At the LDA level, fcc copper (-2.25% equibiaxial strain in (001)) (remark: doubtful) shows an energy relative to the unstrained cell of 7.612 meV/atom.